Computed values

crystal; space group; system; functional; remark; result
pristine hexagonal La2O3(0001); -; "surface O atom (bonded to 4 La; 1.0 Å below the adsorbate-free surface's top heavy atom) beside the adsorbed product of the step SiMe3(NMe2) → SiMe3* + NMe2*, adsorbate coverage of 0.83 per nm²"; HSE06 ΔSCF on r2SCAN+rVV10 geometries; "its lab check passed, but had no case like this; the substrate's O line converged slowly; the product may have lower forms; a little less sure, as it converged slowly"; O 1s BE shift from the substrate signal -0.18 eV
alpha-quartz SiO2; P3221; N on O's site next to interstitial H, charge +1, spin 1/2, about C1 symmetry, nucleus: O with 2 Si at 1.59 to 1.63 Å, 2.62 Å from the atom with the most spin; HSE06 hybrid DFT; -; local p-channel spin population (PAW-sphere projection) 0.019 electrons
Ir(CH2CHCHCH2)Cp adsorbed on Ir(211); -; -; optB88-vdW//rev-vdW-DF2; the same calculation in rev-vdW-DF2 missed its lab check on binding energies; "ΔG_ads (harmonic approximation, 200 °C, 10 Pa) -2.87 eV; ΔG_ads (harmonic approximation, 300 °C, 10 Pa) -2.57 eV; ΔG_ads (harmonic approximation, 400 °C, 10 Pa) -2.26 eV"
HfO2; P4_2/nmc, tetragonal; C_{Hf}; DD-RSH-CAM; this charge state isn't settled; "minimum C–O interatomic distance in charge state +4 1.25 Å; displacement of C from the lattice site in charge state +4 1.45 Å; minimum C–O interatomic distance in charge state +3 1.25 Å; displacement of C from the lattice site in charge state +3 1.35 Å; minimum C–O interatomic distance in charge state 0 1.25 Å; displacement of C from the lattice site in charge state 0 1.36 Å"
monoclinic ZrO2(-111), hydroxylated (4.5 bridging OH per nm²); -; "reaction hexyne → C6H10* (in which its C bonds to the surface's O; hexyne = 3-hexyne), 1.33 nm² surface unit cell"; rev-vdW-DF2//r2SCAN+rVV10; r2SCAN+rVV10 missed its lab check on barriers; "activation energy from the adsorbed state 1.23 eV; transition-state level, with the zero of energy at the separated reactants 0.56 eV"
Ca_Ga at the 180° (21-30) domain wall in wurtzite GaN; -; an IDB* broken by a kink at every 2.5 cells, which steps forward by shifting these kinks along, carrying one defect of charge -1 on every 87 Å² of wall; r2SCAN on r2SCAN+rVV10 geometries; not checked against measurements; clean-wall barrier for an equal wall area 1.135 eV
the gas-phase reaction ZnHBr → ZnBr + H; -; -; ωB97M-V//PBE0-D3(BJ); -; "reaction enthalpy for bond cleavage at 298 K 331.8 kJ/mol; ΔG (298 K, 1 bar) 298 kJ/mol; ΔG (500 K, 1 bar) 274 kJ/mol; ΔG (700 K, 1 bar) 250 kJ/mol"
hydrogen abstraction from NH3* by acac*, yielding NH2* and Hacac*, on Rh(111); -; Hacac: acetylacetone (enol), acac: acetylacetonate; harmonic transition-state theory on RPBE//rev-vdW-DF2; -; "common logarithm of the rate constant of the forward reaction in s⁻¹ per site, at 200 °C and unit coverages 2.2; common logarithm of the rate constant of the forward reaction in s⁻¹ per site, at 300 °C and unit coverages 3.9; common logarithm of the rate constant of the forward reaction in s⁻¹ per site, at 400 °C and unit coverages 5.1; log10(k_rev/s⁻¹) at 300 °C, per site at unit coverages 8.3"